DFT results

W2Al2S7O (No. 44) / r²SCAN (remark: doubtful) / density of states within about 0.4 eV of the Fermi level 0.243 states/eV per atom
La2AgAuO6 (Pm) / r²SCAN (remark: doubtful) / electron effective mass 3.21 m_e
Ti2VMoN2 (Imm2) / PBEsol / volume 11.7 Å³/atom
Cd2Zn2STe3 (No. 38) / HSE06 / lattice constant a 4.378 Å / lattice constant b 8.676 Å / lattice constant c 12.44 Å / density 5.415 g/cm³ / mean distance to the nearest neighbour 2.583 Å / mean distance from Te to its 4 nearest neighbours 2.735 Å
Hf4AsGeN2 (No. 187) / r²SCAN / resistivity from phonons at 300 K (in the basal plane) 21.74 μΩ cm / resistivity from phonons at 300 K (along c) 40.86 μΩ cm / electron-phonon coupling constant λ 0.489 / electrons' mean free path at 300 K 7.555 nm
Sc2HfInC (No. 123) / MACE-MPA-0 (machine-learned potential) / bulk modulus 113 GPa
BaCaNiSbO6 (No. 216) / r²SCAN / formation energy -2.04 eV/atom
Sn2Cd3SSe4 (R3m) / HISS (remark: doubtful) / calculated smallest direct gap 1.232 eV